DFT-r2SCAN predicts that the (201) surface of Mg4SiS6 (Cc) has a γ_surf of 0.5 J/m2.
DFT-r2SCAN gives the HfIr2Zn (210) surface (Fm-3m) a γ_surf of 2.5 J/m2.
DFT-r2SCAN predicts that PrPd2Ga (Pnma) has an ω_p,mid/ω_p,max (principal values) of 0.80, a total solar absorptance of a smooth, flat surface of 43 %, a visible light transmittance of a film 10 nm thick of 25 %, a plasmonic figure of merit −ε′/ε″ at 633 nm of 0.07, a reflectivity at 633 nm of 53 % and a reflectance contrast between polarisations at 633 nm of 23 points.
DFT (LDA) gives the LiMgVO4 (010) surface (Cmcm) an IP of 8.0 eV.
DFT-r2SCAN gives the Hf6ON (01-12) surface (R-3) a γ_surf of 2.2 J/m2.
DFT-r2SCAN predicts that ZnAlPS (Pmn21) has a magnetization M of 0.0 μB/atom.
DFT-r2SCAN gives Sc3In5O12 (Ia-3d) a heat of formation of -2.3 eV per atom.
DFT-r2SCAN gives Mg2Sn2AsP3 (C2) a density of 3.67 g/cm3, a formation energy ΔE_cp relative to the most competing phases of 2 meV per atom and a cohesive energy E_c of 3.28 eV per atom.